Within DFT-r2SCAN, cubic Ag3TaTe4 (P-43m, cubic) is found to have a crystallographic density Dx of 6.29 g/cm^3, a signed distance to the hull of all other phases (positive above) of -51 meV per atom and an atomization energy per atom of 3.48 eV/atom.

Within DFT-r2SCAN, 4H-gold (P63/mmc, hexagonal) is found to have a crystallographic density Dx of 18.63 g/cm^3, a signed distance to the hull of all other phases (positive above) of 2 meV per atom, an atomization energy per atom of 3.42 eV/atom and an electronic DOS g(EF) of 0.27 per eV per atom. Measurements on Au (Fm-3m) find a cohesive energy of 92 kcal/mol (at 0 K). Measurements on Au (fc cubic, Fm-3m) find a density of 19.3 g/cm³ (293 K).

triclinic Cs2Ge2SiO7 (P1, triclinic) was studied in r2SCAN+rVV10, where its crystallographic density Dx equals 4.18 g/cm^3 and its atomization energy per atom equals 5.07 eV/atom.

Lu2O2(O2) (C2/m) was studied in DFT-r2SCAN, where its crystallographic density Dx equals 9.47 g/cm^3, its signed distance to the hull of all other phases (positive above) equals 25 meV per atom and its atomization energy per atom equals 6.53 eV/atom.